1. ordered GeSe0.75S0.25 [P-1], Ti interstitial defect, an ordered alloy: r2SCAN+rVV10 with HSE06 band edges (remark: a lower state may be missing; less sure for a partly filled d or f shell) (+3/+2) thermodynamic transition level above the valence band edge 0.46 eV, (+3/+2) thermodynamic transition level below the conduction band edge 0.99 eV, (+2/0) thermodynamic transition level above the valence band edge 0.88 eV, (+2/0) thermodynamic transition level below the conduction band edge 0.58 eV
2. aluminium nitride, Si–Hf defect pair (Si_Al–Hf_Al), in its lowest form at each charge: DD-r2SCAN (remark: not checked against measurements) (+1/0) thermodynamic transition level above the valence band edge 5.26 eV, ∂(ε(+1/0) − E_VBM)/∂P 15 meV/GPa, d(E_C − E_T)/dp, +1/0 level 29 meV/GPa
3. 4H-carborundum, F–vacancy defect pair (F_i–V_Si), in its lowest form at each charge: DD-r2SCAN (remark: the spin is unsure; its two charges lie on unlike sites or axes; not checked against measurements) (−1/−2) thermodynamic transition level above the valence band edge 2.75 eV, ∂(ε(-1/-2) − E_VBM)/∂P 11 meV/GPa, d(E_C − E_T)/dp, -1/-2 level -8 meV/GPa
4. rhombohedral lanthanum aluminum oxide, Ni interstitial defect: G0W0@r2SCAN + r2SCAN relaxation energies (remark: a lower state may be missing; less sure for a partly filled d or f shell; r2SCAN misplaces the host's 4f levels; the host's gap may be too narrow; not converged with the cell's size; not checked against measurements) (+2/+1) thermodynamic transition level above the valence band edge 2.62 eV, (+1/0) thermodynamic transition level above the valence band edge 4.99 eV
5. zinc-blende SiGe [F-43m], Ag on Si's site, an ordered alloy, net spin 2 μB at charge -1 and 1 μB at charge -2: r²SCAN (remark: the spin is unsure; this method missed its lab check) (−1/−2) thermodynamic transition level above the valence band edge 0.72 eV, (−1/−2) thermodynamic transition level below the conduction band edge 0.06 eV
6. ordered Mg0.5Zn0.5O [Pmc21], Mo replacing Zn, an ordered alloy: DD-RSH-CAM (remark: less sure for a partly filled d or f shell; the host's gap may be too wide) (+4/+3) thermodynamic transition level above the valence band edge 1.18 eV, (+4/+3) thermodynamic transition level below the conduction band edge 4.56 eV, (+3/+2) thermodynamic transition level above the valence band edge 2.31 eV, (+3/+2) thermodynamic transition level below the conduction band edge 3.42 eV
7. zinc-blende ZnS [F-43m], C on S's site: G0W0@r2SCAN + r2SCAN relaxation energies (remark: a charge may not be stable; an unsure finite-size correction; the host's gap may be too narrow; not converged with the cell's size; not checked against measurements) (+4/+3) thermodynamic transition level above the valence band edge 0.33 eV
8. β-trisilicon tetranitride [P63/m], vacancy–P defect pair (V_N–P_Si), on the N site with 3 Si neighbours at a mean 1.74 Å, net spin 0 μB at charge -2 and 1 μB at charge -3: HSE (remark: it has rearranged away from the named sites) (−2/−3) thermodynamic transition level above the valence band edge 4.11 eV, (−2/−3) thermodynamic transition level below the conduction band edge 1.66 eV
9. rutile tin(IV) oxide [P42/mnm], Os replacing Sn, net spin 3 μB at charge +1 and 2 μB at charge 0: HSE (+1/0) thermodynamic transition level above the valence band edge 2.15 eV, donor ionization energy (+1/0) 0.71 eV
10. Si_S in free-standing monolayer 1T-ZrS2: dielectric-dependent range-separated hybrid r2SCAN (remark: one charge is never the lowest in HSE06 (negative U); a charge is only barely stable; such values missed their lab check) (−1/−2) thermodynamic transition level above the valence band edge 2.31 eV, (−1/−2) thermodynamic transition level below the conduction band edge 0.55 eV, (-1/-2) charge transition level relative to the vacuum level -5.20 eV
11. elemental silicon, C–C defect pair (C_Si–C_Si), net spin 1 μB at charge -1 and 0 μB at charge -2: r²SCAN (remark: the pair isn't bound at some charges; this method missed its lab check) (−1/−2) thermodynamic transition level above the valence band edge 0.74 eV, (−1/−2) thermodynamic transition level below the conduction band edge 0.04 eV
12. zinc-blende GaAs [F-43m], Ga on As's site next to O on As's site, in its lowest form at each charge: HSE (remark: the spin is unsure) (+1/0) thermodynamic transition level above the valence band edge 0.32 eV, ∂(ε(+1/0) − E_VBM)/∂P -21 meV/GPa, d(E_C − E_T)/dp, +1/0 level 139 meV/GPa